DFT results

| crystal | system | method | average DOS within approximately ±0.2 eV of the Fermi level [states/eV per atom] | spin polarisation of the electronic states near the Fermi level [%] | largest on-site spin moment [Bohr magnetons] |
|---|---|---|---|---|---|
| Fe1 Pt1 Sc2 | (110) slab, around 11 Å in thickness | DFT-PBEsol | 0.941 | -50.60 | 2.025 |